Crystal	Space group	System	Theory	Remark	Result
SrTi(BO3)2	R-3	electrons	HSE06 + spin-orbit coupling	-	Seebeck coefficient S at room temperature and doping concentration 1e+18 cm⁻³ -686 uV/K; Seebeck coefficient S at room temperature and doping concentration 1e+19 cm⁻³ -488 uV/K; Seebeck coefficient S at room temperature and doping concentration 1e+20 cm⁻³ -291 uV/K; Seebeck coefficient S at room temperature and doping concentration 1e+21 cm⁻³ -115 uV/K
YCuS2	P212121, no. 19	electrons	HSE06 + spin-orbit coupling	-	Seebeck coefficient S at room temperature and doping concentration 1e+18 cm⁻³ -426 uV/K; Seebeck coefficient S at room temperature and doping concentration 1e+19 cm⁻³ -234 uV/K; Seebeck coefficient S at room temperature and doping concentration 1e+20 cm⁻³ -84 uV/K; Seebeck coefficient S at room temperature and doping concentration 1e+21 cm⁻³ -49 uV/K
3R-GaSe	-	electrons	r2SCAN + spin-orbit coupling	-	Seebeck coefficient S at room temperature and doping concentration 1e+18 cm⁻³ -452 uV/K; Seebeck coefficient S at room temperature and doping concentration 1e+19 cm⁻³ -284 uV/K; Seebeck coefficient S at room temperature and doping concentration 1e+20 cm⁻³ -152 uV/K; Seebeck coefficient S at room temperature and doping concentration 1e+21 cm⁻³ -45 uV/K
Ba3(AsO4)2	R-3m, no. 166	electrons	r2SCAN + spin-orbit coupling	-	Seebeck coefficient S at room temperature and doping concentration 1e+18 cm⁻³ -386 uV/K; Seebeck coefficient S at room temperature and doping concentration 1e+19 cm⁻³ -197 uV/K; Seebeck coefficient S at room temperature and doping concentration 1e+20 cm⁻³ -61 uV/K
SiSe2	I4/mcm, no. 140	holes	HSE06 + spin-orbit coupling	-	Seebeck coefficient S at room temperature and doping concentration 1e+18 cm⁻³ 543 uV/K; Seebeck coefficient S at room temperature and doping concentration 1e+19 cm⁻³ 346 uV/K; Seebeck coefficient S at room temperature and doping concentration 1e+20 cm⁻³ 163 uV/K; Seebeck coefficient S at room temperature and doping concentration 1e+21 cm⁻³ 55 uV/K
SrCa3Sn4O12	Pm, no. 6	electrons	HSE06 + spin-orbit coupling	-	Seebeck coefficient S at room temperature and doping concentration 1e+18 cm⁻³ -369 uV/K; Seebeck coefficient S at room temperature and doping concentration 1e+19 cm⁻³ -182 uV/K; Seebeck coefficient S at room temperature and doping concentration 1e+20 cm⁻³ -54 uV/K
α-Zn3(PO4)2	-	electrons	r2SCAN + spin-orbit coupling	-	Seebeck coefficient S at room temperature and doping concentration 1e+18 cm⁻³ -392 uV/K; Seebeck coefficient S at room temperature and doping concentration 1e+19 cm⁻³ -202 uV/K; Seebeck coefficient S at room temperature and doping concentration 1e+20 cm⁻³ -64 uV/K
Ag2TiO3	C2/c, no. 15	holes	r2SCAN + spin-orbit coupling	The holes are so heavy that they may hop rather than move in bands, which the calculation assumes	Seebeck coefficient S at room temperature and doping concentration 1e+18 cm⁻³ 705 uV/K; Seebeck coefficient S at room temperature and doping concentration 1e+19 cm⁻³ 507 uV/K; Seebeck coefficient S at room temperature and doping concentration 1e+20 cm⁻³ 312 uV/K; Seebeck coefficient S at room temperature and doping concentration 1e+21 cm⁻³ 143 uV/K
TlScSe2	R-3m, no. 166	electrons	HSE06 + spin-orbit coupling	-	Seebeck coefficient S at room temperature and doping concentration 1e+18 cm⁻³ -577 uV/K; Seebeck coefficient S at room temperature and doping concentration 1e+19 cm⁻³ -380 uV/K; Seebeck coefficient S at room temperature and doping concentration 1e+20 cm⁻³ -192 uV/K; Seebeck coefficient S at room temperature and doping concentration 1e+21 cm⁻³ -56 uV/K
ZnBe2S3	Fdd2, no. 43	electrons	HSE06 + spin-orbit coupling	-	Seebeck coefficient S at room temperature and doping concentration 1e+18 cm⁻³ -392 uV/K; Seebeck coefficient S at room temperature and doping concentration 1e+19 cm⁻³ -209 uV/K; Seebeck coefficient S at room temperature and doping concentration 1e+20 cm⁻³ -101 uV/K; Seebeck coefficient S at room temperature and doping concentration 1e+21 cm⁻³ -30 uV/K
NbSeCl3	P2/c, no. 13	holes	r2SCAN + spin-orbit coupling	The undoped crystal's own electrons and holes change the coefficient by 10 μV/K or more up to 10¹⁹ per cm³ at 900 K, and the second set's often at heavier doping and lower temperature too. Those values hang on the gap, and on giving electrons and holes the same relaxation time. r2SCAN usually makes a gap too narrow. HSE06 gives these bands a gap of 1.81 eV	Seebeck coefficient S at room temperature and doping concentration 1e+18 cm⁻³ 579 uV/K; Seebeck coefficient S at room temperature and doping concentration 1e+19 cm⁻³ 382 uV/K; Seebeck coefficient S at room temperature and doping concentration 1e+20 cm⁻³ 195 uV/K; Seebeck coefficient S at room temperature and doping concentration 1e+21 cm⁻³ 61 uV/K
BaIn2(P2O7)2	C2/c, no. 15	holes	HSE06 + spin-orbit coupling	The holes are so heavy that they may hop rather than move in bands, which the calculation assumes	Seebeck coefficient S at room temperature and doping concentration 1e+18 cm⁻³ 710 uV/K; Seebeck coefficient S at room temperature and doping concentration 1e+19 cm⁻³ 512 uV/K; Seebeck coefficient S at room temperature and doping concentration 1e+20 cm⁻³ 314 uV/K; Seebeck coefficient S at room temperature and doping concentration 1e+21 cm⁻³ 124 uV/K
YAgSi	P-62m, no. 189	holes	HSE06 + spin-orbit coupling	-	Seebeck coefficient S at room temperature and doping concentration 1e+18 cm⁻³ -21 uV/K; Seebeck coefficient S at room temperature and doping concentration 1e+19 cm⁻³ -21 uV/K; Seebeck coefficient S at room temperature and doping concentration 1e+20 cm⁻³ -17 uV/K; Seebeck coefficient S at room temperature and doping concentration 1e+21 cm⁻³ 33 uV/K
alpha-MgCl2	R-3m	electrons	HSE06 + spin-orbit coupling	-	Seebeck coefficient S at room temperature and doping concentration 1e+18 cm⁻³ -367 uV/K; Seebeck coefficient S at room temperature and doping concentration 1e+19 cm⁻³ -180 uV/K; Seebeck coefficient S at room temperature and doping concentration 1e+20 cm⁻³ -52 uV/K
MgIn2O4	P4122, no. 91	holes	r2SCAN + spin-orbit coupling	-	Seebeck coefficient S at room temperature and doping concentration 1e+18 cm⁻³ 757 uV/K; Seebeck coefficient S at room temperature and doping concentration 1e+19 cm⁻³ 559 uV/K; Seebeck coefficient S at room temperature and doping concentration 1e+20 cm⁻³ 362 uV/K; Seebeck coefficient S at room temperature and doping concentration 1e+21 cm⁻³ 172 uV/K
Ba4SnF10	I4/m, no. 87	electrons	r2SCAN + spin-orbit coupling	-	Seebeck coefficient S at room temperature and doping concentration 1e+18 cm⁻³ -617 uV/K; Seebeck coefficient S at room temperature and doping concentration 1e+19 cm⁻³ -420 uV/K; Seebeck coefficient S at room temperature and doping concentration 1e+20 cm⁻³ -231 uV/K; Seebeck coefficient S at room temperature and doping concentration 1e+21 cm⁻³ -85 uV/K